[harmonic transition-state theory on optB88-vdW//rev-vdW-DF2] the reaction CCO* → C2* + O* on Mo(111) (remark: the same calculation in rev-vdW-DF2 missed its lab check on barriers): log10 of the rate constant of the forward reaction in s⁻¹ at 200 °C = 6.7, log10 of the rate constant of the forward reaction in s⁻¹ at 300 °C = 7.9, log10 of the rate constant of the forward reaction in s⁻¹ at 400 °C = 8.7, log10 of the backward rate constant in site⁻¹ s⁻¹ at 300 °C and unit coverages = -2.5
[harmonic transition-state theory on RPBE//rev-vdW-DF2] reaction Ru(cyclo[C(CH2CH3)CCHCHCH])(EtCp)* → Ru(EtCp)* + cyclo[C(CH2CH3)CCHCHCH]* on Ru(10-15) (remark: the barrier may be too low, as DFT didn't follow the whole path): log10 of the rate constant of the forward reaction in s⁻¹ at 200 °C = 1.2, log10 of the rate constant of the forward reaction in s⁻¹ at 300 °C = 3.1, log10 of the rate constant of the forward reaction in s⁻¹ at 400 °C = 4.5, log10 of the backward rate constant in site⁻¹ s⁻¹ at 300 °C and unit coverages = 3.3